Relaxed structures from a DFT study of these cases:
- P on Si's site with added H near the interface of HfO2 on Si(001)
- P on Si's site near the interface of HfO2 on Si(001)

They can include metastable forms and reference structures, such as a clean host or a free molecule. Learned potentials proposed many of the starting structures, and made any amorphous part.

A periodic cell (H5Hf39O90PSi103), relaxed in r2SCAN:
238
Lattice="10.8885 0 0 0 10.8885 0 -0.3885 -0.5417 31.6355" pbc="T T T"
O 1.32 9.327 0.154
O 1.189 4.129 0.268
Si 7.635 8.366 0.372
Si 0.158 10.464 0.395
Si 5.358 10.699 0.417
Si 2.406 3.056 0.527
Si 10.868 5.172 0.645
Si 7.443 3.16 0.726
Si 5.826 4.955 0.716
Si 2.388 8.2 0.676
Si 1.236 1.296 1.666
Si 9.322 9.458 1.684
Si 6.534 1.318 1.834
Si 9.302 4.006 1.914
Si 3.973 4.083 1.919
Si 6.694 6.777 1.885
Si 3.926 9.482 1.864
Si 1.14 6.726 1.961
Si 8.009 -0.042 3.1
Si 10.724 2.581 3.133
Si 2.548 -0.006 3.163
Si 5.278 8.104 3.215
Si 10.623 8.13 3.19
Si 5.213 2.633 3.275
Si 2.583 5.419 3.262
Si 8.049 5.45 3.283
Si 9.351 1.281 4.527
Si 1.187 3.992 4.521
Si 1.153 9.501 4.507
Si 6.661 9.492 4.517
Si 3.869 1.29 4.62
Si 6.626 4.04 4.559
Si 3.909 6.782 4.609
Si 9.379 6.781 4.645
Si 5.284 -0.07 5.912
Si 10.692 -0.061 5.91
Si 2.517 2.669 5.945
Si 8.003 2.666 5.893
Si 5.263 5.388 5.934
Si 10.755 5.375 5.919
Si 2.514 8.144 5.906
Si 7.98 8.143 5.935
Si 1.149 1.305 7.281
Si 6.635 1.308 7.272
Si 3.897 4.03 7.299
Si 9.366 4.026 7.26
Si 1.2 6.75 7.296
Si 6.625 6.762 7.274
Si 3.903 9.468 7.267
Si 9.346 9.48 7.302
Si 2.536 -0.054 8.604
Si 5.271 2.662 8.644
Si 10.702 2.676 8.648
Si 8.008 5.403 8.601
Si 5.244 8.09 8.634
Si 10.705 8.105 8.648
Si 7.981 -0.047 8.657
Si 2.554 5.393 8.675
Si 3.873 1.294 9.981
Si 9.342 1.325 10.012
Si 1.179 4.024 10.027
Si 6.654 4.057 9.965
Si 3.924 6.736 10.047
Si 9.345 6.734 10.006
Si 1.203 9.475 9.981
Si 6.598 9.455 9.986
Si 5.192 -0.098 11.33
Si 10.745 -0.03 11.328
Si 7.938 8.072 11.34
Si 2.543 2.646 11.382
Si 8.002 2.734 11.353
Si 5.321 5.365 11.388
Si 10.71 5.388 11.386
Si 2.543 8.117 11.364
Si 6.565 1.331 12.568
Si 9.344 9.474 12.578
Si 3.945 3.988 12.726
Si 1.219 6.738 12.723
Si 1.175 1.311 12.778
Si 9.369 4.046 12.793
Si 6.632 6.723 12.796
Si 3.866 9.454 12.782
Si 7.98 0.017 13.816
P 5.278 2.574 14.014
Si 10.685 8.14 13.959
Si 2.654 5.398 14.096
Si 5.207 8.056 14.132
Si 2.523 -0.042 14.163
Si -0.128 2.712 14.168
Si 8.014 5.378 14.181
H 5.261 5.022 14.721
Si 6.669 9.565 15.151
Si 9.209 1.334 15.294
Si 9.465 6.764 15.422
Si 1.108 9.425 15.436
Si 3.973 1.315 15.49
Si 1.307 4.097 15.515
Si 6.414 4.146 15.47
Si 3.942 6.674 15.625
Si 10.303 -0.273 16.545
Si 8.099 8.334 16.453
Si 2.009 7.63 16.64
Si 5.552 -0.005 16.72
Si 7.572 2.366 16.662
Si 0.351 5.887 16.715
Si 2.932 2.994 16.868
Si 5.167 5.229 17.202
O 9.163 9.495 17.195
O 6.603 1.142 17.288
O 6.965 7.658 17.364
O 4.025 4.024 17.629
H 8.237 3.002 17.838
O 4.967 9.937 17.939
O 10.579 0.439 18.006
H 2.168 8.051 18.052
O 2.337 2.244 18.188
O -0.003 5.442 18.228
O 5.708 5.791 18.646
Hf 5.975 8.021 19.081
Hf 9.228 10.255 19.298
Hf 0.994 1.417 19.439
O 7.723 9.003 19.418
O 1.669 10.314 19.532
O 3.903 7.92 19.589
Hf 3.672 10.032 19.688
O 10.579 2.865 19.77
O 8.082 0.923 19.873
O 4.338 1.092 19.934
O 8.576 6.179 19.855
O 5.988 3.045 20.05
Hf 10.114 4.883 19.963
Hf 3.964 3.197 20.223
O 10.126 8.768 20.287
O 2.496 4.583 20.477
Hf 6.839 4.986 20.479
O 5.49 9.747 20.605
O 8.512 3.8 20.662
O 10.487 0.402 20.771
Hf 6.253 0.914 20.773
O 6.53 7.171 20.801
O 2.095 2.003 21.043
O 4.823 5.082 21.098
Hf 3.333 6.638 21.142
Hf 8.41 7.883 21.186
Hf 9.212 2.031 21.374
O 0.353 5.299 21.536
Hf 0.859 9.601 21.466
O 1.52 7.667 21.581
O 2.947 10.098 21.623
O 7.626 9.919 21.889
O 7.314 1.958 22.185
O 4.056 2.894 22.251
Hf 1.663 3.828 22.274
O 4.407 7.698 22.337
O 9.142 6.362 22.421
O 6.911 4.949 22.522
O 5.249 0.479 22.643
O -0.22 2.845 22.551
Hf 3.205 0.884 22.739
Hf 5.711 9.122 22.748
O 10.17 8.75 22.829
O 3.028 5.454 22.937
Hf 0.163 6.784 23
Hf 5.016 4.549 23.239
O 1.067 -0.234 23.261
O 7.432 7.991 23.267
O 9.227 0.794 23.397
O 2.04 2.276 23.669
Hf 8.625 9.782 23.724
Hf 7.844 6.033 24.026
Hf 0.212 1.499 24.084
Hf 6.789 1.509 24.095
O 0.861 5.06 24.06
O 1.635 7.75 24.346
O 5.989 3.266 24.423
O 6.682 10.378 24.435
O 3.304 -0.233 24.488
O 5.73 6.019 24.518
O 9.938 6.679 24.842
O 4.978 8.611 24.752
Hf 2.617 6.014 24.952
O 3.668 4.263 25.093
O 8.553 4.439 25.218
Hf 1.662 9.598 25.264
O 0.257 2.88 25.539
O 5.13 1.352 25.592
O 8.871 9.634 25.71
O 0.729 0.42 25.793
O 8.002 1.531 25.766
Hf 10.522 4.822 25.769
O 7.656 7.057 25.858
Hf 4.789 10.292 25.892
Hf 5.679 7.277 26.101
Hf 4.393 3.014 26.405
O 3.664 6.854 26.49
O 1.416 5.678 26.551
Hf 9.416 7.788 26.577
O 0.355 8.729 26.734
Hf 7.805 3.305 26.847
O 3.06 9.508 26.783
O 5.947 4.207 26.901
O 6.235 9.216 27.053
Hf 8.016 -0.119 27.314
O 2.517 2.711 27.34
Hf 0.487 1.843 27.359
O 9.782 3.397 27.358
O 9.901 6.009 27.515
O 4.503 0.338 27.941
O 9.827 0.514 27.867
O 7.1 1.714 28.019
Hf 2.345 6.685 28.124
O 6.121 6.747 28.114
O 8.903 8.915 28.22
O 1.442 0.237 28.55
O 7.835 4.337 28.745
O 3.686 5.303 28.678
Hf -0.062 9.737 28.687
O 4.74 2.965 28.764
Hf 3.13 9.947 28.806
Hf 5.867 4.904 28.883
Hf 10.1 4.639 29.02
O 1.648 8.479 29.002
O 0.541 2.99 29.091
O 6.942 -0.43 29.196
Hf 2.518 3.633 29.154
O 1.211 5.382 29.187
O 4.382 8.451 29.237
Hf 6.366 8.492 29.178
Hf 5.642 1.179 29.279
O 7.486 7.347 30.48
O 10.213 10.243 30.517
O 4.428 -0.033 30.644
O 2.784 2.426 30.731
O 5.357 4.856 30.799
H 7.264 2.282 30.881
O 9.772 5.117 30.917
H 2.651 6.98 31.155
O 6.087 9.008 31.569

A periodic cell (H5Hf39O90PSi103), relaxed in r2SCAN:
238
Lattice="10.8885 0 0 0 10.8885 0 -0.3885 -0.5417 31.6355" pbc="T T T"
O 1.349 9.328 0.151
O 1.213 4.125 0.267
Si 7.654 8.359 0.363
Si 0.179 10.457 0.394
Si 5.38 10.696 0.42
Si 2.428 3.049 0.523
Si 0.001 5.165 0.647
Si 7.473 3.156 0.716
Si 5.849 4.947 0.712
Si 2.415 8.197 0.668
Si 1.261 1.288 1.665
Si 9.347 9.446 1.679
Si 6.569 1.311 1.825
Si 9.327 3.996 1.915
Si 4 4.071 1.915
Si 6.72 6.768 1.881
Si 3.953 9.473 1.864
Si 1.169 6.722 1.953
Si 8.039 -0.049 3.095
Si 10.752 2.573 3.133
Si 2.576 -0.014 3.161
Si 5.305 8.095 3.213
Si 10.653 8.121 3.185
Si 5.25 2.623 3.265
Si 2.611 5.413 3.255
Si 8.076 5.442 3.282
Si 9.383 1.268 4.527
Si 1.218 3.987 4.515
Si 1.183 9.49 4.505
Si 6.692 9.484 4.511
Si 3.91 1.279 4.609
Si 6.657 4.025 4.557
Si 3.937 6.772 4.608
Si 9.412 6.771 4.64
Si 5.319 -0.081 5.909
Si 10.728 -0.071 5.907
Si 2.564 2.665 5.926
Si 8.037 2.653 5.895
Si 5.292 5.372 5.929
Si 10.786 5.367 5.918
Si 2.543 8.134 5.908
Si 8.013 8.134 5.926
Si 1.208 1.299 7.254
Si 6.669 1.295 7.275
Si 3.927 4.021 7.304
Si 9.404 4.013 7.26
Si 1.229 6.74 7.3
Si 6.659 6.745 7.256
Si 3.939 9.458 7.266
Si 9.38 9.467 7.296
Si 2.577 -0.052 8.6
Si 5.302 2.652 8.647
Si 10.779 2.669 8.621
Si 8.035 5.391 8.593
Si 5.277 8.061 8.617
Si 8.02 -0.065 8.654
Si 2.582 5.384 8.686
Si 10.735 8.096 8.653
Si 3.914 1.284 9.996
Si 9.433 1.312 9.96
Si 6.688 4.045 9.963
Si 9.373 6.713 10.004
Si 6.628 9.415 9.966
Si 1.244 9.474 9.97
Si 1.219 4.012 10.052
Si 3.957 6.726 10.052
Si 5.244 -0.134 11.303
Si -0.101 -0.043 11.326
Si 8.108 2.72 11.267
Si 7.967 8.047 11.343
Si 2.586 2.628 11.42
Si 5.342 5.343 11.4
Si 10.731 5.383 11.401
Si 2.579 8.129 11.358
Si 6.733 1.261 12.409
Si 9.383 9.448 12.568
Si 1.214 6.788 12.711
Si 1.193 1.306 12.797
Si 9.369 4.031 12.793
Si 3.894 4.068 12.772
Si 6.626 6.721 12.806
Si 3.9 9.463 12.785
H 5.95 2.069 13.388
Si 8.029 -0.016 13.769
Si 10.682 8.132 13.965
Si 2.59 5.457 14.097
Si 2.551 -0.039 14.184
Si -0.114 2.722 14.182
Si 7.969 5.345 14.195
Si 5.214 8.062 14.158
P 4.694 3.202 14.713
Si 6.682 9.592 15.132
Si 9.229 1.304 15.265
Si 9.436 6.756 15.421
Si 1.113 9.421 15.44
Si 1.317 4.109 15.529
Si 3.879 1.292 15.667
Si 6.55 4.073 15.685
Si 3.897 6.704 15.656
Si 8.095 8.354 16.442
Si 10.312 -0.277 16.559
Si 5.555 -0.022 16.732
Si 7.665 2.278 16.738
Si 0.309 5.866 16.726
Si 1.963 7.617 16.674
Si 2.921 3.021 16.941
Si 5.132 5.239 17.193
O 9.172 9.491 17.2
O 6.628 1.107 17.309
O 6.953 7.678 17.339
O 4.045 4.04 17.727
H 8.38 2.858 17.905
O 4.983 9.908 17.947
O 10.564 0.458 18.012
H 2.144 8.045 18.079
O -0.046 5.422 18.236
O 2.325 2.441 18.368
O 5.714 5.833 18.604
Hf 5.964 8.038 19.062
Hf 9.205 10.265 19.312
O 7.711 9.007 19.407
Hf 0.968 1.436 19.467
O 1.653 10.334 19.527
O 3.89 7.931 19.586
Hf 3.656 10.036 19.702
O 10.532 2.863 19.791
O 8.051 0.931 19.884
O 4.294 1.104 19.91
O 8.548 6.182 19.85
O 5.942 3.054 20.035
Hf 10.081 4.887 19.985
Hf 3.891 3.215 20.152
O 10.108 8.776 20.291
O 2.452 4.604 20.495
Hf 6.805 5.001 20.469
O 5.48 9.779 20.61
O 8.472 3.806 20.665
O 10.459 0.405 20.786
Hf 6.208 0.972 20.764
O 6.506 7.188 20.793
O 2.048 1.996 21.079
O 4.79 5.104 21.06
Hf 3.316 6.654 21.142
Hf 8.386 7.89 21.189
Hf 9.187 2.038 21.388
Hf 0.838 9.608 21.473
O 0.325 5.302 21.554
O 1.498 7.676 21.579
O 2.926 10.11 21.626
O 7.636 9.899 21.882
O 7.287 1.979 22.188
O 4.009 2.919 22.222
Hf 1.652 3.838 22.292
O 4.39 7.719 22.334
O 9.119 6.366 22.419
O 6.876 4.961 22.51
O 5.227 0.507 22.635
O -0.242 2.853 22.564
Hf 3.185 0.906 22.738
Hf 5.702 9.138 22.736
O 10.16 8.754 22.836
O 3.016 5.476 22.938
Hf 0.144 6.79 23.004
Hf 4.984 4.551 23.218
O 1.045 -0.228 23.268
O 7.412 7.99 23.273
O 9.199 0.805 23.402
O 2.025 2.283 23.691
Hf 8.611 9.784 23.724
Hf 7.819 6.032 24.024
Hf 0.192 1.507 24.091
Hf 6.776 1.516 24.1
O 0.852 5.068 24.067
O 1.619 7.76 24.346
O 5.937 3.261 24.409
O 6.666 10.385 24.412
O 3.29 -0.219 24.49
O 5.71 6.017 24.515
O 4.965 8.618 24.75
O 9.922 6.682 24.843
Hf 2.605 6.027 24.954
O 3.644 4.273 25.087
O 8.536 4.438 25.219
Hf 1.649 9.609 25.261
O 0.24 2.886 25.544
O 5.135 1.349 25.608
O 8.849 9.638 25.713
O 0.714 0.426 25.798
O 7.986 1.538 25.772
Hf 10.508 4.829 25.772
O 7.642 7.055 25.857
Hf 4.773 10.293 25.893
Hf 5.666 7.281 26.095
Hf 4.389 3.024 26.388
O 3.653 6.86 26.494
O 1.403 5.687 26.554
Hf 9.399 7.792 26.577
O 0.337 8.736 26.732
O 3.046 9.513 26.784
Hf 7.801 3.308 26.861
O 5.944 4.21 26.894
O 6.225 9.223 27.05
Hf 8.005 -0.112 27.321
O 2.511 2.715 27.335
Hf 0.481 1.849 27.362
O 9.777 3.405 27.367
O 9.89 6.015 27.518
O 4.492 0.338 27.948
O 9.817 0.519 27.871
O 7.099 1.721 28.032
Hf 2.335 6.687 28.126
O 6.11 6.752 28.11
O 8.889 8.92 28.222
O 1.435 0.24 28.551
O 7.826 4.345 28.749
O 3.679 5.307 28.682
Hf -0.069 9.741 28.681
O 4.734 2.97 28.756
Hf 3.122 9.947 28.807
Hf 5.858 4.909 28.879
Hf 10.099 4.646 29.025
O 1.64 8.479 28.999
O 0.539 2.993 29.095
Hf 2.517 3.632 29.15
O 6.932 -0.426 29.196
O 1.204 5.384 29.19
O 4.38 8.459 29.244
Hf 6.365 8.494 29.175
Hf 5.63 1.184 29.282
O 7.495 7.343 30.469
O 10.222 10.234 30.52
O 4.438 -0.029 30.656
O 2.797 2.418 30.722
O 5.364 4.854 30.798
H 7.299 2.281 30.873
O 9.78 5.109 30.926
H 2.676 6.981 31.145
O 6.104 9.002 31.567

A periodic cell (H5Hf39O90PSi103), relaxed in r2SCAN:
238
Lattice="10.8885 0 0 0 10.8885 0 -0.3885 -0.5417 31.6355" pbc="T T T"
O 1.319 9.365 0.151
O 1.174 4.158 0.266
Si 7.629 8.394 0.383
Si 0.148 10.495 0.391
Si 5.348 10.719 0.421
Si 2.391 3.087 0.536
Si 10.854 5.204 0.64
Si 7.429 3.194 0.727
Si 5.815 4.99 0.714
Si 2.38 8.233 0.68
Si 1.219 1.33 1.669
Si 9.313 9.496 1.685
Si 6.516 1.353 1.832
Si 9.287 4.043 1.915
Si 3.955 4.131 1.913
Si 6.679 6.811 1.89
Si 3.912 9.517 1.872
Si 1.122 6.764 1.958
Si 7.998 -0.002 3.098
Si 10.709 2.62 3.134
Si 2.534 0.034 3.165
Si 5.266 8.142 3.221
Si 10.612 8.171 3.19
Si 5.194 2.683 3.265
Si 2.569 5.463 3.262
Si 8.034 5.488 3.286
Si 9.335 1.322 4.53
Si 1.171 4.037 4.518
Si 1.137 9.544 4.509
Si 6.65 9.537 4.516
Si 3.852 1.345 4.612
Si 6.602 4.084 4.559
Si 3.892 6.827 4.614
Si 9.363 6.826 4.643
Si 5.275 -0.007 5.895
Si 10.678 -0.018 5.915
Si 2.5 2.717 5.945
Si 7.975 2.706 5.885
Si 5.248 5.44 5.944
Si 10.737 5.42 5.914
Si 2.499 8.194 5.908
Si 7.97 8.19 5.937
Si 9.329 4.074 7.237
Si 3.891 9.546 7.243
Si 1.132 1.356 7.284
Si 6.622 1.351 7.282
Si 3.879 4.077 7.302
Si 1.18 6.798 7.29
Si 6.61 6.825 7.283
Si 9.332 9.525 7.312
Si 2.533 0.005 8.604
Si 5.254 2.709 8.648
Si 10.65 2.722 8.623
Si 7.99 5.446 8.599
Si 5.237 8.199 8.613
Si 7.97 -0.004 8.676
Si 2.532 5.447 8.667
Si 10.692 8.149 8.655
Si 3.859 1.354 9.999
Si 9.325 1.375 10.03
Si 1.115 4.071 9.982
Si 6.629 4.11 9.966
Si 3.911 6.847 9.98
Si 9.326 6.774 10.01
Si 1.195 9.533 9.973
Si 6.582 9.525 10.032
Si -0.139 0.015 11.334
Si 2.462 2.708 11.323
Si 5.283 5.491 11.299
Si 2.542 8.179 11.349
Si 5.19 0 11.393
Si 7.974 2.788 11.367
Si 10.695 5.43 11.393
Si 7.929 8.1 11.359
Si 3.77 4.219 12.518
Si 9.384 9.47 12.571
Si 6.62 1.379 12.662
Si 1.219 6.796 12.706
Si 1.195 1.344 12.79
Si 9.365 4.062 12.796
Si 6.607 6.73 12.805
Si 3.88 9.481 12.786
H 4.605 3.36 13.419
Si 8.036 -0.003 13.808
Si 10.695 8.151 13.951
Si 2.603 5.463 14.065
Si 2.569 -0.016 14.181
Si -0.137 2.718 14.177
Si 7.983 5.35 14.203
Si 5.227 8.094 14.151
P 5.782 2.19 14.595
Si 6.7 9.599 15.165
Si 9.238 1.296 15.315
Si 9.478 6.75 15.403
Si 1.144 9.418 15.428
Si 1.321 4.092 15.487
Si 4.016 1.235 15.636
Si 3.926 6.712 15.621
Si 6.695 3.969 15.716
Si 8.128 8.323 16.43
Si 10.346 10.583 16.558
Si 0.35 5.853 16.709
Si 1.996 7.609 16.652
Si 5.599 -0.056 16.822
Si 7.731 2.214 16.89
Si 2.916 2.955 16.86
Si 5.136 5.183 17.097
O 9.201 9.46 17.197
O 7.006 7.614 17.328
O 6.678 1.041 17.472
O 4.027 3.999 17.558
O 10.604 0.4 18.025
O 5.058 9.809 18.009
H 8.483 2.666 18.086
H 2.189 8.043 18.054
O 2.328 2.274 18.221
O -0.007 5.394 18.217
O 5.732 5.735 18.52
Hf 5.99 7.969 19.026
Hf 9.247 10.205 19.309
O 7.728 8.962 19.407
Hf 1.015 1.375 19.457
O 1.693 10.271 19.546
O 3.922 7.86 19.587
Hf 3.696 9.971 19.72
O 10.6 2.82 19.794
O 8.59 6.127 19.845
O 8.116 0.868 19.911
O 4.352 1.039 19.917
O 5.998 2.995 20.032
Hf 10.13 4.838 19.965
Hf 3.97 3.149 20.227
O 10.127 8.722 20.31
O 2.502 4.536 20.481
Hf 6.85 4.934 20.452
O 5.499 9.704 20.649
O 8.525 3.757 20.665
O 6.53 7.102 20.747
O 10.512 0.357 20.785
Hf 6.269 0.866 20.774
O 2.117 1.956 21.06
O 4.834 5.038 21.06
Hf 3.353 6.598 21.142
Hf 8.39 7.832 21.172
Hf 9.228 1.988 21.389
O 0.363 5.267 21.538
Hf 0.874 9.567 21.482
O 1.538 7.631 21.582
O 2.967 10.052 21.645
O 7.637 9.886 21.891
O 7.322 1.925 22.185
O 4.078 2.859 22.25
Hf 1.674 3.797 22.28
O 4.436 7.645 22.339
O 9.155 6.34 22.416
O 6.921 4.929 22.499
O 5.259 0.457 22.65
O -0.204 2.815 22.563
Hf 3.215 0.853 22.752
Hf 5.711 9.099 22.761
O 3.049 5.413 22.936
O 10.205 8.73 22.859
Hf 0.176 6.757 22.999
Hf 5.037 4.518 23.231
O 7.431 7.953 23.247
O 1.092 -0.253 23.266
O 9.245 0.76 23.395
O 2.058 2.252 23.68
Hf 8.638 9.749 23.717
Hf 7.855 6.003 24.019
Hf 0.228 1.472 24.093
Hf 6.794 1.479 24.094
O 0.877 5.034 24.059
O 1.655 7.721 24.347
O 6.018 3.246 24.414
O 6.691 10.346 24.439
O 3.317 -0.262 24.497
O 5.744 5.987 24.515
O 9.95 6.652 24.84
O 4.98 8.584 24.76
Hf 2.633 5.983 24.95
O 3.684 4.231 25.096
O 8.564 4.415 25.212
Hf 1.673 9.569 25.27
O 0.27 2.856 25.544
O 5.136 1.332 25.586
O 8.883 9.612 25.707
O 0.744 0.394 25.801
O 8.012 1.507 25.762
Hf 10.532 4.799 25.768
O 7.667 7.039 25.844
Hf 4.799 10.27 25.899
Hf 5.69 7.25 26.099
Hf 4.394 2.986 26.416
O 1.427 5.654 26.548
O 3.675 6.828 26.488
Hf 9.426 7.768 26.573
O 0.368 8.7 26.735
Hf 7.809 3.284 26.839
O 3.069 9.483 26.791
O 5.949 4.185 26.898
O 6.246 9.196 27.053
Hf 8.025 -0.139 27.308
O 2.522 2.69 27.348
Hf 0.492 1.823 27.364
O 9.784 3.377 27.356
O 9.908 5.987 27.509
O 4.508 0.326 27.937
O 9.833 0.493 27.863
O 7.104 1.696 28.01
Hf 2.348 6.672 28.118
O 6.134 6.731 28.113
O 8.913 8.895 28.217
O 1.446 0.221 28.556
O 7.839 4.32 28.739
O 3.688 5.29 28.676
Hf -0.058 9.72 28.695
O 4.746 2.951 28.775
Hf 3.135 9.934 28.812
Hf 5.872 4.889 28.88
Hf 10.099 4.624 29.018
O 1.653 8.465 29.007
O 0.541 2.978 29.092
O 6.95 -0.444 29.193
Hf 2.516 3.626 29.156
O 1.212 5.372 29.183
O 4.389 8.439 29.241
Hf 6.371 8.48 29.176
Hf 5.651 1.165 29.277
O 7.489 7.365 30.496
O 10.202 10.257 30.51
O 4.42 -0.031 30.637
O 2.775 2.439 30.745
O 5.364 4.884 30.794
H 7.251 2.314 30.882
O 9.764 5.136 30.905
H 2.648 7.01 31.165
O 6.079 9.029 31.581

A periodic cell (H5Hf39O90PSi103, charge +1, net moment 1 μB), relaxed in r2SCAN:
238
Lattice="10.8885 0 0 0 10.8885 0 -0.3885 -0.5417 31.6355" pbc="T T T"
O 1.321 9.329 0.157
O 1.193 4.131 0.268
Si 7.637 8.366 0.373
Si 0.158 10.466 0.398
Si 5.357 10.696 0.417
Si 2.409 3.058 0.527
Si 10.871 5.173 0.645
Si 7.444 3.163 0.724
Si 5.826 4.956 0.717
Si 2.388 8.2 0.673
Si 1.238 1.298 1.665
Si 9.323 9.46 1.683
Si 6.534 1.319 1.829
Si 9.303 4.007 1.911
Si 3.974 4.085 1.919
Si 6.695 6.778 1.884
Si 3.926 9.481 1.863
Si 1.141 6.729 1.961
Si 8.009 -0.038 3.096
Si 10.725 2.584 3.129
Si 2.55 -0.004 3.159
Si 5.279 8.105 3.212
Si 10.625 8.132 3.188
Si 5.215 2.635 3.271
Si 2.585 5.421 3.26
Si 8.051 5.452 3.279
Si 9.352 1.285 4.522
Si 1.188 3.995 4.515
Si 1.154 9.504 4.501
Si 6.662 9.496 4.511
Si 3.87 1.292 4.614
Si 6.628 4.044 4.554
Si 3.911 6.785 4.607
Si 9.381 6.784 4.64
Si 5.285 -0.067 5.905
Si 10.694 -0.058 5.902
Si 2.518 2.671 5.936
Si 8.003 2.671 5.887
Si 5.268 5.393 5.93
Si 10.756 5.378 5.912
Si 2.514 8.148 5.9
Si 7.982 8.148 5.927
Si 1.151 1.308 7.272
Si 6.635 1.313 7.262
Si 3.899 4.032 7.287
Si 9.367 4.03 7.252
Si 1.2 6.755 7.286
Si 6.629 6.77 7.269
Si 3.904 9.472 7.259
Si 9.347 9.485 7.293
Si 2.537 -0.051 8.596
Si 7.981 -0.041 8.644
Si 5.269 2.665 8.634
Si 10.703 2.678 8.637
Si 8.014 5.411 8.594
Si 5.245 8.097 8.627
Si 10.706 8.11 8.639
Si 2.557 5.397 8.659
Si 6.651 4.065 9.947
Si 3.87 1.3 9.974
Si 9.342 1.328 9.999
Si 1.18 4.032 10.007
Si 3.922 6.741 10.032
Si 9.348 6.746 10.002
Si 1.2 9.481 9.972
Si 6.596 9.468 9.977
Si 5.188 -0.092 11.328
Si 10.739 -0.027 11.319
Si 8.003 2.745 11.33
Si 7.938 8.089 11.33
Si 2.529 2.647 11.37
Si 5.32 5.371 11.373
Si 10.726 5.398 11.372
Si 2.545 8.12 11.35
Si 6.578 1.338 12.549
Si 9.35 9.473 12.578
Si 3.94 3.985 12.7
Si 1.239 6.739 12.718
Si 1.166 1.31 12.768
Si 9.382 4.048 12.758
Si 6.631 6.736 12.777
Si 3.865 9.447 12.772
Si 7.979 0.023 13.816
P 5.262 2.561 13.998
Si 10.685 8.127 13.959
Si 2.514 -0.05 14.143
Si 2.667 5.388 14.108
Si 8.037 5.391 14.134
Si 5.212 8.063 14.14
Si -0.136 2.725 14.157
H 5.289 5.018 14.725
Si 6.659 9.585 15.156
Si 9.182 1.372 15.291
Si 6.413 4.146 15.374
Si 9.446 6.771 15.432
Si 1.077 9.451 15.425
Si 3.942 1.311 15.478
Si 1.285 4.108 15.508
Si 3.892 6.74 15.651
Si 8.075 8.343 16.462
Si 10.269 -0.249 16.561
Si 5.515 0.003 16.715
Si 7.549 2.378 16.707
Si 0.328 5.887 16.729
Si 1.956 7.662 16.669
Si 2.888 2.972 16.844
Si 5.086 5.242 17.198
O 9.145 9.503 17.192
O 6.549 1.186 17.269
O 6.936 7.658 17.355
O 4.003 4.005 17.561
H 8.139 3.081 17.877
O 4.945 9.948 17.928
O 10.562 0.442 18.017
H 2.145 8.081 18.076
O 2.306 2.213 18.152
O -0.008 5.423 18.233
O 5.694 5.756 18.609
Hf 5.971 8.022 19.098
Hf 9.231 10.246 19.32
O 7.727 8.99 19.412
Hf 0.998 1.414 19.458
O 1.662 10.306 19.534
O 3.902 7.909 19.582
Hf 3.666 10.028 19.7
O 10.577 2.856 19.769
O 8.082 0.919 19.862
O 4.347 1.081 19.937
O 8.576 6.159 19.851
O 6 3.033 20.047
Hf 10.117 4.872 19.984
Hf 3.982 3.183 20.28
O 10.126 8.753 20.3
O 2.508 4.57 20.484
Hf 6.848 4.963 20.494
O 5.497 9.726 20.592
O 8.521 3.788 20.685
O 10.487 0.392 20.779
Hf 6.26 0.886 20.784
O 6.53 7.143 20.784
O 2.107 1.999 21.049
O 4.833 5.068 21.106
Hf 3.337 6.63 21.155
Hf 8.408 7.869 21.191
Hf 9.215 2.015 21.394
O 0.365 5.297 21.543
Hf 0.862 9.591 21.48
O 1.53 7.661 21.586
O 2.952 10.086 21.626
O 7.632 9.917 21.879
O 7.312 1.939 22.192
O 4.075 2.875 22.281
Hf 1.664 3.827 22.292
O 4.419 7.691 22.335
O 9.151 6.358 22.418
O 6.923 4.94 22.53
O 5.245 0.452 22.643
O -0.216 2.841 22.554
Hf 3.2 0.863 22.764
O 10.185 8.751 22.842
Hf 5.712 9.12 22.768
O 3.037 5.449 22.944
Hf 0.171 6.781 23.011
O 1.085 -0.225 23.256
Hf 5.029 4.548 23.262
O 7.439 7.987 23.255
O 9.238 0.787 23.392
O 2.043 2.275 23.676
Hf 8.631 9.778 23.729
Hf 7.857 6.029 24.035
Hf 0.216 1.496 24.096
Hf 6.791 1.504 24.111
O 0.868 5.055 24.065
O 6.005 3.266 24.438
O 1.642 7.747 24.351
O 6.695 10.371 24.435
O 3.307 -0.243 24.501
O 5.744 6.02 24.522
O 9.944 6.676 24.844
O 4.985 8.611 24.757
Hf 2.624 6.011 24.965
O 3.68 4.262 25.102
O 8.561 4.438 25.223
Hf 1.664 9.588 25.285
O 0.266 2.878 25.546
O 5.132 1.345 25.591
O 8.885 9.634 25.711
O 0.732 0.414 25.797
O 8.012 1.529 25.765
Hf 10.53 4.819 25.779
O 7.665 7.064 25.854
Hf 4.79 10.288 25.91
Hf 5.688 7.276 26.111
Hf 4.401 3.01 26.417
O 3.672 6.855 26.494
O 1.423 5.679 26.558
Hf 9.423 7.786 26.586
O 0.363 8.721 26.744
O 3.062 9.504 26.796
Hf 7.811 3.304 26.854
O 5.954 4.209 26.906
O 6.24 9.214 27.056
Hf 8.025 -0.122 27.32
O 2.524 2.71 27.345
Hf 0.494 1.842 27.369
O 9.79 3.397 27.363
O 9.905 6.006 27.518
O 4.506 0.336 27.946
O 9.833 0.514 27.872
O 7.101 1.71 28.014
Hf 2.356 6.69 28.135
O 6.135 6.746 28.117
O 8.908 8.916 28.223
O 1.447 0.237 28.556
O 7.841 4.332 28.749
O 3.694 5.303 28.68
Hf -0.056 9.738 28.699
O 4.748 2.963 28.765
Hf 3.135 9.948 28.826
Hf 5.876 4.904 28.888
Hf 10.108 4.639 29.027
O 1.652 8.483 29.015
O 0.549 2.992 29.096
O 6.946 -0.432 29.199
Hf 2.525 3.635 29.158
O 1.218 5.385 29.191
O 4.382 8.44 29.233
Hf 6.368 8.491 29.185
Hf 5.649 1.178 29.283
O 7.49 7.345 30.482
O 10.212 10.248 30.522
O 4.424 -0.042 30.64
O 2.791 2.425 30.734
O 5.356 4.858 30.801
H 7.267 2.284 30.879
O 9.775 5.122 30.92
H 2.651 6.98 31.154
O 6.087 9.006 31.569
